2H-WSe2, I dopant on a Se site; r²SCAN+rVV10; Bader charge of the I atom (defect charge +1): -0.18 e; Bader charge of the I atom (defect charge 0): -0.24 e
zinc-blende GeSi (F-43m), I dopant on a Ge site; DFT-r2SCAN; Bader charge of the I atom (defect charge +2): -0.31 e; Bader charge of the I atom (defect charge 0): -0.35 e
hexagonal MoSi2, I dopant on a Si site; DFT-r2SCAN (remark: this charge state isn't settled; may be far off, from a poor partition); Bader charge of the I atom (defect charge +3): -0.37 e; Bader charge of the I atom (defect charge -1): -0.34 e